With r2SCAN+rVV10, we obtain for a (11-20)-oriented ZnKP surface in P63/mmc (thickness t = 10.1 Å) an electron affinity of 2.45 eV.
Calculations on a (010)-oriented HfCu2S3 surface in P21/m (thickness t = 3.6 Å) with HSE06 yield an electron affinity of 3.84 eV.
Calculations on a (100) surface slab of VGdO4 (thickness of about 7 Å, with substitution of the outermost O by Se) with HSE06 yield an electron affinity of 4.33 eV.
Calculations on a (001)-oriented SnCaBa surface in Pnma (thickness t = 9.6 Å) with HSE03 yield an electron affinity of 1.96 eV.